First-principles data

With HISS, we obtain for the (110) surface of Ta8V (I4/mmm) (13.8 Å film) (remark: doubtful: it includes the strain energy of another functional's geometry) an E_surf of 2.7 J m⁻².

Calculations on an Al-for-Ge substitution in Sc2GeTe4 (C2/m, No. 12) (on 1 of 5 sublattice sites) with DFT-r2SCAN yield an a of 15.40 angstrom, a lattice parameter b of 4.143 angstrom, a lattice constant c of 7.253 angstrom, an average of the 6 shortest interatomic distances from the doping site of 2.913 angstrom and an atomic volume change ΔΩ/Ω_0 of -1.440 %.

With DFT-HSE06, we obtain for the (010) surface of Mg5CdS6 (C2/m, No. 12) (5.5 Å thick layer) an ionization potential (IP) of 4.9 eV.

With DFT-r2SCAN, we obtain for a Cd-for-Ag substitution in AgCuFe2O4 (P-6m2, No. 187) (on 1 of 4 sublattice sites) an a of 3.026 angstrom, a lattice constant c of 12.00 angstrom, an average of the 2 shortest interatomic distances from the doping site of 2.107 angstrom and an atomic volume change ΔΩ/Ω_0 of 0.183 %.

With DFT-PBEsol, we obtain for a (110) film of La2AsSb (about 9 Å thick ({100} on the underlying cubic axes)) an electron work function of 3.8 eV.

With WC, we obtain for a S-for-Te substitution (site 1 of 3) in a sheet of ordered W0.5Mo0.5Se0.5Te1.5 (on 1 of 18 sublattice sites) (remark: doubtful) an EA of 4.0 eV.

Calculations on the (110) surface of Mg2SSe (I-42d) (10.2 Å film) with PET-MAD-S 1.6 (machine-learned potential) yield an E_surf of 0.6 J m⁻².

Calculations on a S-for-Te substitution (site 4 of 4) in Sn4AsTe7 (P-3m1, No. 164) (on 1 of 21 sublattice sites) with optB88-vdW (remark: doubtful: it includes the strain energy of another functional's geometry) yield an energy of substitution of -0.1 eV.

With DFT-HSE06, we obtain for YPd2Ge2 (I4/mmm, No. 139) a computed bandgap of 0.0 eV.

With DFT-PBEsol, we obtain for a Se-for-Te substitution (next to 1 Be) in BeCd4Te5 (Cm, No. 8) (on 1 of 15 sublattice sites) an energy of substitution of -0.4 eV.

Calculations on the (110) surface of TiPdNiAl (F-43m) (8.5 Å film) with DFT-PBEsol yield an electron work function of 4.3 eV.

Calculations on a (010) film of MoPt2Si2Ge (about 9 Å thick (on the ordered crystal's own axes), with Ni for the outermost Si) with DFT-PBEsol yield an average nearest-neighbour interatomic distance of 2.430 angstrom, a thickness between the outermost atoms of 8.450 angstrom and a substituent–host nearest-neighbor distance in the film of 2.400 angstrom.

With DFT-HSE06, we obtain for the (100) surface of Sc5Co (C2/m, No. 12) (15.2 Å thick layer) a computed bandgap of 0.0 eV.

With DFT-r2SCAN, we obtain for a neutral La vacancy (next to 6 Se) in La4SSe5 (Immm) (30-atom cell) (remark: doubtful: the moment doesn't fit the electron count, so bands are partly filled on this k-mesh) a computed widest gap in the density of states around E_F of 0.762 eV and a computed energy separation between the highest filled and lowest empty states of 0.000 eV.

With DFT-HSE06, we obtain for a P-for-Te substitution in Sc4As3Te (Cmmm, No. 65) (on 1 of 4 sublattice sites) a N(E) within ~0.4 eV of E_F of 0.191 states/eV per atom.

With SCAN+rVV10, we obtain for a Zn-for-Ga substitution in LaAu5Ga2Sn (P4/mmm, No. 123) (on 1 of 8 sublattice sites) a N(E) within ~0.4 eV of E_F of 0.381 states/eV per atom.